Relaxed structures from a DFT study of Ti at the coincidence interface of Ir(111) with Ta-terminated WC-type TaN(0001)

They can include metastable forms and reference structures, such as a clean host or a free molecule. Learned potentials proposed many of the starting structures, and made any amorphous part.

A slab (Ir95N39Ta52Ti, net moment 3.9 μB), relaxed in r2SCAN with the first 42 atoms held:
187
Lattice="10.8748 0 0 -5.4374 9.4178 0 0 0 34.94" pbc="T T F"
N 0.794 2.904 13.614
N 3.691 3.576 13.62
N -1.304 5.081 13.62
N 1.628 5.771 13.597
N 4.528 6.481 13.614
N -0.437 7.926 13.614
N 2.497 8.654 13.62
N 2.89 0.687 13.651
N 5.841 1.395 13.658
N 8.748 2.189 13.658
N 6.608 4.309 13.658
N -3.405 7.219 13.651
N 5.399 9.405 13.651
Ta 4.644 0.145 15.103
Ta 7.623 0.894 15.105
Ta -0.446 1.777 15.103
Ta 2.394 2.377 15.102
Ta 5.282 3.017 15.105
Ta 8.292 3.983 15.105
Ta 0.354 4.648 15.075
Ta 3.237 5.228 15.075
Ta 6.123 5.971 15.103
Ta -1.693 6.804 15.102
Ta 1.293 7.435 15.075
Ta 4.184 8.131 15.102
Ta -3.809 8.91 15.086
Ir 1.628 5.771 17.238
Ir 1.616 1.017 17.322
Ir 0.355 3.316 17.318
Ir 3.124 3.526 17.295
Ir -1.064 5.597 17.295
Ir 4.391 5.895 17.318
Ir 0.139 8.101 17.318
Ir 5.751 8.137 17.322
Ir -2.483 8.158 17.322
Ir 2.824 8.189 17.295
Ir 9.727 0.962 17.374
Ir 4.289 1.16 17.374
Ir 7.18 5.771 17.374
Ir 6.96 1.103 17.509
Ir 8.442 3.304 17.509
Ir 5.795 3.487 17.509
Ta 4.556 0.216 6.506
Ta 7.484 0.942 6.506
Ta -0.464 1.665 6.506
Ta 2.465 2.388 6.504
Ta 5.393 3.113 6.506
Ta 8.319 3.838 6.506
Ta 0.372 4.562 6.5
Ta 3.302 5.287 6.501
Ta 6.229 6.012 6.506
Ta -1.72 6.736 6.504
Ta 1.209 7.462 6.5
Ta 4.138 8.186 6.504
Ta -3.809 8.91 6.507
N 2.883 0.697 7.97
N 5.811 1.423 7.971
N 8.739 2.149 7.971
N 0.792 2.872 7.966
N 3.72 3.595 7.967
N 6.646 4.321 7.971
N -1.302 5.046 7.967
N 1.628 5.77 7.962
N 4.557 6.495 7.966
N -3.393 7.22 7.97
N -0.464 7.944 7.966
N 2.466 8.67 7.967
N 5.394 9.394 7.97
Ta 4.557 0.215 9.361
Ta 7.486 0.942 9.361
Ta -0.463 1.667 9.36
Ta 2.465 2.388 9.357
Ta 5.393 3.112 9.361
Ta 8.318 3.84 9.361
Ta 0.372 4.564 9.351
Ta 3.301 5.286 9.351
Ta 6.227 6.012 9.361
Ta -1.72 6.737 9.357
Ta 1.211 7.462 9.351
Ta 4.139 8.187 9.357
Ta -3.809 8.91 9.362
N 2.886 0.696 10.799
N 5.815 1.421 10.8
N 8.738 2.153 10.8
N 0.792 2.873 10.789
N 3.721 3.59 10.79
N 6.643 4.319 10.8
N -1.307 5.048 10.79
N 1.628 5.771 10.778
N 4.556 6.495 10.789
N -3.395 7.218 10.799
N -0.463 7.943 10.789
N 2.47 8.673 10.79
N 5.394 9.397 10.799
Ta 4.565 0.209 12.232
Ta 7.494 0.944 12.237
Ta -0.461 1.677 12.232
Ta 2.466 2.384 12.226
Ta 5.391 3.104 12.236
Ta 8.312 3.846 12.236
Ta 0.37 4.569 12.213
Ta 3.297 5.282 12.213
Ta 6.218 6.008 12.232
Ta -1.723 6.738 12.227
Ta 1.217 7.461 12.212
Ta 4.142 8.189 12.227
Ta -3.809 8.91 12.234
Ir 0.257 0.256 19.608
Ir 2.976 0.298 19.609
Ir 8.369 0.261 19.646
Ir 1.657 2.651 19.616
Ir 4.361 2.689 19.645
Ir -2.408 4.946 19.646
Ir 0.295 4.965 19.612
Ir 2.992 5.02 19.612
Ir -3.785 7.341 19.608
Ir -1.088 7.307 19.616
Ir 1.597 7.329 19.612
Ir 4.317 7.356 19.616
Ir 5.649 0.262 19.65
Ir -1.047 2.589 19.651
Ir 7.066 2.631 19.725
Ir 5.721 5.044 19.65
Ir 0.292 1.833 21.838
Ir 2.992 1.85 21.841
Ir -1.066 4.183 21.841
Ir 1.645 4.2 21.834
Ir 4.352 4.23 21.841
Ir 0.261 6.542 21.834
Ir -2.447 6.553 21.841
Ir 2.982 6.57 21.834
Ir 5.709 6.582 21.838
Ir -3.809 8.91 21.841
Ir -1.113 8.898 21.838
Ir 1.602 8.899 21.841
Ir 4.344 8.91 21.842
Ir 5.694 1.847 21.864
Ir 8.433 1.835 21.863
Ir 7.073 4.213 21.864
Ir 4.356 1.061 24.046
Ir 9.782 1.069 24.047
Ir 7.063 5.764 24.046
Ir 1.632 1.056 24.084
Ir 7.067 1.056 24.067
Ir 0.275 3.411 24.069
Ir 2.989 3.412 24.067
Ir 5.703 3.419 24.067
Ir 8.431 3.418 24.067
Ir -1.093 5.772 24.068
Ir 1.629 5.771 24.06
Ir 4.35 5.778 24.069
Ir -2.455 8.126 24.085
Ir 0.263 8.123 24.07
Ir 2.992 8.129 24.068
Ir 5.711 8.13 24.085
Ir 0.295 0.265 26.337
Ir 2.968 0.262 26.336
Ir 5.701 0.282 26.263
Ir 8.434 0.285 26.262
Ir -1.09 2.622 26.263
Ir 1.635 2.618 26.284
Ir 4.352 2.621 26.261
Ir 7.067 2.632 26.284
Ir -2.459 4.988 26.261
Ir 0.269 4.983 26.277
Ir 2.993 4.985 26.277
Ir 5.716 4.989 26.263
Ir -1.1 7.343 26.284
Ir 1.63 7.343 26.278
Ir 4.359 7.349 26.285
Ir -3.809 7.367 26.336
Ir 5.693 1.835 28.443
Ir 8.443 1.839 28.442
Ir 0.276 1.884 28.449
Ir 7.068 4.22 28.442
Ir -2.418 6.54 28.45
Ir 5.676 6.542 28.45
Ir 0.265 6.556 28.45
Ir 2.995 6.562 28.45
Ir -1.06 8.887 28.449
Ir 2.988 1.878 28.451
Ir -1.092 4.198 28.454
Ir 1.633 4.194 28.45
Ir 4.353 4.199 28.455
Ti -3.808 8.91 28.531
Ir 1.629 8.914 28.455
Ir 4.321 8.892 28.451

A slab (Ir96N39Ta52Ti, net moment 0.4 μB), relaxed in r2SCAN with the first 42 atoms held:
188
Lattice="10.8748 0 0 -5.4374 9.4178 0 0 0 34.94" pbc="T T F"
N 0.794 2.904 13.614
N 3.691 3.576 13.62
N -1.304 5.081 13.62
N 1.628 5.771 13.597
N 4.528 6.481 13.614
N -0.437 7.926 13.614
N 2.497 8.654 13.62
N 2.89 0.687 13.651
N 5.841 1.395 13.658
N 8.748 2.189 13.658
N 6.608 4.309 13.658
N -3.405 7.219 13.651
N 5.399 9.405 13.651
Ta 4.644 0.145 15.103
Ta 7.623 0.894 15.105
Ta -0.446 1.777 15.103
Ta 2.394 2.377 15.102
Ta 5.282 3.017 15.105
Ta 8.292 3.983 15.105
Ta 0.354 4.648 15.075
Ta 3.237 5.228 15.075
Ta 6.123 5.971 15.103
Ta -1.693 6.804 15.102
Ta 1.293 7.435 15.075
Ta 4.184 8.131 15.102
Ta -3.809 8.91 15.086
Ir 1.628 5.771 17.238
Ir 1.616 1.017 17.322
Ir 0.355 3.316 17.318
Ir 3.124 3.526 17.295
Ir -1.064 5.597 17.295
Ir 4.391 5.895 17.318
Ir 0.139 8.101 17.318
Ir 5.751 8.137 17.322
Ir -2.483 8.158 17.322
Ir 2.824 8.189 17.295
Ir 9.727 0.962 17.374
Ir 4.289 1.16 17.374
Ir 7.18 5.771 17.374
Ir 6.96 1.103 17.509
Ir 8.442 3.304 17.509
Ir 5.795 3.487 17.509
Ti 5.814 7.702 4.467
Ta 4.55 0.219 6.502
Ta 7.485 0.936 6.502
Ta -0.463 1.671 6.484
Ta 2.467 2.395 6.499
Ta 5.398 3.117 6.502
Ta 8.324 3.834 6.502
Ta 0.373 4.562 6.493
Ta 3.297 5.284 6.479
Ta 6.237 5.985 6.532
Ta -1.714 6.733 6.483
Ta 1.203 7.46 6.496
Ta 4.112 8.193 6.53
Ta -3.79 8.929 6.533
N 2.904 0.715 7.978
N 5.812 1.423 7.967
N 8.74 2.152 7.963
N 0.791 2.874 7.958
N 3.717 3.595 7.959
N 6.652 4.295 7.979
N -1.3 5.046 7.959
N 1.626 5.769 7.954
N 4.554 6.493 7.959
N -3.389 7.218 7.963
N -0.463 7.942 7.959
N 2.441 8.679 7.974
N 5.393 9.398 7.962
Ta 0.372 4.564 9.349
Ta 3.302 5.288 9.346
Ta 4.558 0.216 9.361
Ta 7.485 0.943 9.362
Ta -0.461 1.666 9.355
Ta 2.466 2.391 9.357
Ta 5.393 3.111 9.362
Ta 8.321 3.838 9.361
Ta 6.227 6.01 9.367
Ta -1.721 6.736 9.352
Ta 1.209 7.461 9.351
Ta 4.138 8.188 9.364
Ta -3.808 8.911 9.369
N 2.887 0.698 10.8
N 5.815 1.421 10.799
N 8.74 2.153 10.798
N 0.791 2.873 10.787
N 3.72 3.591 10.788
N 6.644 4.317 10.801
N -1.306 5.049 10.788
N 1.628 5.77 10.776
N 4.555 6.494 10.789
N -3.394 7.218 10.799
N -0.464 7.942 10.788
N 2.468 8.673 10.791
N 5.393 9.398 10.799
Ta 4.565 0.209 12.232
Ta 7.494 0.944 12.236
Ta -0.461 1.678 12.231
Ta 2.466 2.385 12.226
Ta 5.391 3.104 12.236
Ta 8.313 3.845 12.236
Ta 0.37 4.569 12.211
Ta 3.297 5.282 12.211
Ta 6.218 6.007 12.232
Ta -1.723 6.738 12.226
Ta 1.217 7.46 12.212
Ta 4.142 8.189 12.227
Ta -3.809 8.91 12.235
Ir 0.256 0.257 19.609
Ir 2.977 0.299 19.609
Ir 8.369 0.262 19.647
Ir 1.656 2.651 19.619
Ir 4.362 2.688 19.647
Ir -2.409 4.945 19.648
Ir 0.295 4.965 19.613
Ir 2.992 5.02 19.614
Ir -3.785 7.34 19.609
Ir -1.088 7.307 19.62
Ir 1.597 7.329 19.614
Ir 4.317 7.356 19.619
Ir 5.65 0.263 19.651
Ir -1.049 2.59 19.651
Ir 7.066 2.631 19.712
Ir 5.721 5.042 19.651
Ir 0.288 1.833 21.84
Ir 2.994 1.85 21.842
Ir -1.069 4.182 21.846
Ir 1.644 4.199 21.836
Ir 4.355 4.228 21.846
Ir -2.448 6.549 21.842
Ir 0.261 6.543 21.836
Ir 2.983 6.569 21.836
Ir 5.71 6.578 21.839
Ir -3.808 8.91 21.831
Ir -1.111 8.9 21.84
Ir 1.602 8.902 21.846
Ir 4.342 8.912 21.843
Ir 5.696 1.848 21.861
Ir 8.432 1.835 21.861
Ir 7.074 4.211 21.861
Ir 1.631 1.061 24.075
Ir 4.345 1.056 24.072
Ir 7.065 1.058 24.069
Ir 9.792 1.061 24.072
Ir 0.275 3.416 24.067
Ir 2.99 3.416 24.066
Ir 5.705 3.419 24.069
Ir 8.43 3.416 24.068
Ir -1.09 5.769 24.066
Ir 1.628 5.771 24.057
Ir 4.345 5.776 24.068
Ir 7.063 5.776 24.071
Ir -2.451 8.124 24.076
Ir 0.267 8.121 24.067
Ir 2.987 8.127 24.066
Ir 5.707 8.128 24.075
Ir 0.272 0.277 26.282
Ir 2.989 0.275 26.281
Ir 5.707 0.275 26.278
Ir 8.427 0.277 26.277
Ir -1.087 2.632 26.278
Ir 1.632 2.632 26.279
Ir 4.348 2.63 26.276
Ir 7.067 2.632 26.276
Ir -2.449 4.987 26.276
Ir 0.272 4.985 26.276
Ir 2.988 4.988 26.276
Ir 5.706 4.988 26.278
Ir -3.809 7.341 26.282
Ir -1.09 7.337 26.279
Ir 1.628 7.339 26.276
Ir 4.346 7.343 26.279
Ir 5.708 1.846 28.448
Ir 8.427 1.847 28.448
Ir -1.088 4.2 28.448
Ir 1.633 4.201 28.448
Ir 4.35 4.202 28.448
Ir 7.067 4.201 28.448
Ir 0.269 6.553 28.448
Ir 2.989 6.557 28.448
Ir 1.629 8.91 28.448
Ir 0.272 1.848 28.451
Ir 2.992 1.845 28.452
Ir -2.45 6.554 28.451
Ir 5.706 6.556 28.451
Ir -3.808 8.91 28.453
Ir -1.088 8.908 28.451
Ir 4.349 8.913 28.452
